Simulation summary

| compound | symmetry | system | theory | remark | ΔE_sub [eV] |
|---|---|---|---|---|---|
| orthorhombic AgCNS | Pnnm, orthorhombic | Te_S, 1 of 8 replaced | TM | doubtful: it includes the strain energy of another functional's geometry | 0.81 |